Calculated properties

[DFT (r2SCAN)] cubic BaO12W4 [Im-3m] (remark: without scattering by electrons; metallic, and in good metals electrons carry most of the heat; the lattice part leaves out scattering by electrons, so may be too high): κ_L along a at 300 K (BTE, r2SCAN) = 18.34 W/m-K, lattice thermal conductivity along the b axis at 300 K (BTE, r2SCAN) = 18.34 W/m-K, c-axis lattice thermal conductivity at 300 K from the Boltzmann transport equation with r2SCAN = 18.34 W/m-K, mean κ_lat at 300 K with no phonon–isotope scattering (r2SCAN phonon BTE) = 18.43 W/m-K, LTC in the direction of easiest heat flow at 300 K from the phonon Boltzmann equation at the r2SCAN level = 18.34 W/m-K
[r2SCAN+rVV10] ZnInAsSe [R3m]: κ_L along a at 300 K (BTE, r2SCAN) = 9.79 W/m-K, lattice thermal conductivity along the b axis at 300 K (BTE, r2SCAN) = 9.79 W/m-K, c-axis lattice thermal conductivity at 300 K from the Boltzmann transport equation with r2SCAN = 10.60 W/m-K, Λ_50 at 300 K (phonon BTE, r2SCAN) = 105.4 nm, mean κ_lat at 300 K with no phonon–isotope scattering (r2SCAN phonon BTE) = 10.19 W/m-K, 4ph scattering rate Γ_4ph normalised by the total rate for heat-carrying modes at 300 K (BTE with r2SCAN force constants) = 16.4 %